Calculated properties

amorphous InGaZnO4, Ga atom (with a share of the trapped electrons; neighbours O at 1.87, 1.92 and 1.96 Å; nearest metal Zn at 2.35 Å; 2.56 Å from the defect) at interstitial H (charge -1; as a hydroxyl; nearest metals Zn at 2.3 Å, Zn at 2.5 Å, Ga at 2.6 Å, Zn at 2.6 Å and Ga at 2.7 Å) by DFT (r2SCAN) (remark: such values missed their lab check; a learned potential made the glass; metals trap two of the electrons, and in HSE06 such forms are almost never as stable as charge +1) → C_Q(⁷¹Ga) -21.8 MHz, asymmetry parameter η of the electric field gradient tensor 0.47